First-principles data

Calculations on electrons in CoGeS (P21/c) with r2SCAN with spin–orbit coupling (remark: The undoped crystal's own electrons and holes change the coefficient by 10 μV/K or more up to 10¹⁹ per cm³ at 300 K, up to 10²⁰ at 600 K and up to 10²¹ at 900 K, and the second set's often at heavier doping and lower temperature too. Those values, of which some even have their sign reversed, hang on the gap, and on giving electrons and holes the same relaxation time. r2SCAN usually makes a gap too narrow. HSE06 gives these bands a gap of 0.39 eV) yield an absolute Seebeck coefficient S(T = 600 K) at doping level N = 1e+18 cm⁻³ of 146 μV K⁻¹, an absolute Seebeck coefficient S(T = 600 K) at doping level N = 1e+19 cm⁻³ of 116 μV K⁻¹, an absolute Seebeck coefficient S(T = 600 K) at doping level N = 1e+20 cm⁻³ of -171 μV K⁻¹ and an absolute Seebeck coefficient S(T = 600 K) at doping level N = 1e+21 cm⁻³ of -186 μV K⁻¹.

With r2SCAN, we obtain for La3Ni2B2N3 (I4/mmm) a ħω_ph at 50% of cumulative ρ(77 K) of 18 meV.

With r2SCAN, we obtain for K2Pt(CN)4 (Pccn) a vibrational contribution to the free energy at 50 K of 89 meV atom⁻¹, a vibrational contribution to the free energy at 100 K of 85 meV atom⁻¹, a vibrational contribution to the free energy at 200 K of 70 meV atom⁻¹, a vibrational contribution to the free energy at 298 K of 46 meV atom⁻¹, a vibrational contribution to the free energy at 600 K of -62 meV atom⁻¹ and a vibrational contribution to the free energy at 1000 K of -257 meV atom⁻¹.

Calculations on TlDySe2 (R-3m) with r2SCAN+rVV10 yield a single-axis rms displacement u_rms (Tl, 0 K) of 0.045 Å, a single-axis rms displacement u_rms (Dy, 0 K) of 0.036 Å and a single-axis rms displacement u_rms (Se, 0 K) of 0.043 Å.

With r2SCAN, we obtain for La4Bi2O9 (P1) (remark: without LO-TO splitting) a maximum zone-center phonon frequency (no LO-TO splitting) of 583 cm⁻¹.

With r2SCAN, we obtain for MgZn2WO6 (R3) (remark: signs depend on the cell's orientation) an electro-optic coefficient r33 of -13.9 pm/V, an electro-optic coefficient r51 of -2.99 pm/V, an electro-optic coefficient r13 of -2.51 pm/V, an electro-optic coefficient r41 of -0.79 pm/V, an electro-optic coefficient r22 of 0.61 pm/V and an electro-optic coefficient r11 of -0.34 pm/V.

Calculations on BaAs2O6 (P-31m) (evaluated at temperature T = 600 K) with r2SCAN yield a phononic part of the thermal conductivity for heat flow along the crystallographic a axis of 6.8 W/(m·K), a lattice thermal conductivity κl in the b direction of 6.8 W/(m·K) and a κL along c of 2.6 W/(m·K).

Calculations on EuSnF7 (P2_1) with r2SCAN yield an energy above the ground-state hull of 8 meV atom⁻¹, a crystal binding energy relative to isolated atoms of 4.58 eV atom⁻¹, a crystal density of 4.79 g/cm3 and a formation energy with SOC of -3.295 eV atom⁻¹.

With HSE06 with spin–orbit coupling, we obtain for p-type transport in chalcopyrite zinc silicon diphosphide (I-42d) an absolute Seebeck coefficient S(T = 600 K) at doping level N = 1e+18 cm⁻³ of 625 μV K⁻¹, an absolute Seebeck coefficient S(T = 600 K) at doping level N = 1e+19 cm⁻³ of 429 μV K⁻¹, an absolute Seebeck coefficient S(T = 600 K) at doping level N = 1e+20 cm⁻³ of 247 μV K⁻¹ and an absolute Seebeck coefficient S(T = 600 K) at doping level N = 1e+21 cm⁻³ of 101 μV K⁻¹.

With r2SCAN+rVV10, we obtain for ordered W0.5Mo0.5Se2 (P-6m2) (remark: without LO-TO splitting) a maximum zone-center phonon frequency (no LO-TO splitting) of 354 cm⁻¹.

Calculations on CdSb2O6 (P-31m) (evaluated at temperature T = 600 K) with r2SCAN yield a single-grain lattice thermal conductivity κl (a axis, 100 nm grain) of 4.3 W/(m·K), a lattice thermal conductivity κL of an individual 100 nm crystallite along the b axis of 4.3 W/(m·K) and an intragrain lattice thermal conductivity along c for a grain size of 100 nm of 2.3 W/(m·K).

With r2SCAN, we obtain for Ca3Ga2N4 (C2/c) (remark: without LO-TO splitting) a maximum zone-center phonon frequency (no LO-TO splitting) of 682 cm⁻¹.

Calculations on BiCuW2O8 (P-1) with HSE06 with spin–orbit coupling yield an intrinsic Seebeck coefficient at 900 K of -703 μV K⁻¹.

With r2SCAN+rVV10, we obtain for caesium hexachlorogermanate (Fm-3m) a vibrational contribution to the free energy at 50 K of 27 meV atom⁻¹, a vibrational contribution to the free energy at 100 K of 21 meV atom⁻¹, a vibrational contribution to the free energy at 200 K of -3 meV atom⁻¹, a vibrational contribution to the free energy at 298 K of -37 meV atom⁻¹, a vibrational contribution to the free energy at 600 K of -187 meV atom⁻¹ and a vibrational contribution to the free energy at 1000 K of -445 meV atom⁻¹.

With HSE06, we obtain for SmIrSi3 (I4mm) an intrinsic carrier concentration ni at T = 300 K of 3.4e+21 per cm³, an intrinsic carrier concentration ni at T = 600 K of 3.5e+21 per cm³ and an intrinsic carrier concentration ni at T = 900 K of 3.5e+21 per cm³.

Calculations on electrons in TlBiTe2 (R-3m) with r2SCAN with spin–orbit coupling (remark: The undoped crystal's own electrons and holes change the coefficient by 10 μV/K or more up to 10¹⁹ per cm³ at 300 K, up to 10¹⁹ at 600 K and up to 10²⁰ at 900 K, and the second set's often at heavier doping and lower temperature too. Those values hang on the gap, and on giving electrons and holes the same relaxation time. r2SCAN usually makes a gap too narrow. HSE06 gives these bands a gap of 0.05 eV) yield an absolute Seebeck coefficient S(T = 600 K) at doping level N = 1e+18 cm⁻³ of -10 μV K⁻¹, an absolute Seebeck coefficient S(T = 600 K) at doping level N = 1e+19 cm⁻³ of -90 μV K⁻¹, an absolute Seebeck coefficient S(T = 600 K) at doping level N = 1e+20 cm⁻³ of -138 μV K⁻¹ and an absolute Seebeck coefficient S(T = 600 K) at doping level N = 1e+21 cm⁻³ of -58 μV K⁻¹.

Calculations on YRh2Si (P63/mmc) with r2SCAN yield an electrical resistivity along the a axis at 300 K of 100 uOhm cm and an electrical resistivity along the c axis at 300 K of 16 uOhm cm.

With r2SCAN, we obtain for LaSnSbO6 (P312) a refractive index n⊥ for polarisation normal to c of 1.946 and a refractive index for polarisation parallel to the c-axis of 1.869.

With r2SCAN with spin–orbit coupling, we obtain for conduction-band electrons in wurtzite-derived Zn3MoN4 an absolute Seebeck coefficient S(T = 300 K) at doping level N = 1e+18 cm⁻³ of -694 μV K⁻¹, an absolute Seebeck coefficient S(T = 300 K) at doping level N = 1e+19 cm⁻³ of -496 μV K⁻¹, an absolute Seebeck coefficient S(T = 300 K) at doping level N = 1e+20 cm⁻³ of -302 μV K⁻¹ and an absolute Seebeck coefficient S(T = 300 K) at doping level N = 1e+21 cm⁻³ of -128 μV K⁻¹.

With r2SCAN, we obtain for NaY(SO4)2 (P21/m) a single-axis rms displacement u_rms (Na, 298 K) of 0.142 Å, a single-axis rms displacement u_rms (Y, 298 K) of 0.084 Å, a single-axis rms displacement u_rms (S, 298 K) of 0.086 Å and a single-axis rms displacement u_rms (O, 298 K) of 0.115 Å.

Calculations on orthorhombic zinc germanium dinitride with r2SCAN yield a single-axis rms displacement u_rms (Zn, 298 K) of 0.069 Å, a single-axis rms displacement u_rms (Ge, 298 K) of 0.054 Å and a single-axis rms displacement u_rms (N, 298 K) of 0.064 Å.

With r2SCAN, we obtain for CaNi4As3 (P4/mmm) a bulk resistivity at room temperature of 34 uOhm cm.

With PBEsol, we obtain for EuCuGa3 (I4mm) a current-weighted electron mean free path at 300 K of 8.4 nm and an absolute value of the transport spin polarization of 0.0 %.

Calculations on VSiF6 (R-3) with r2SCAN+U and HSE06 yield a static εr of 4.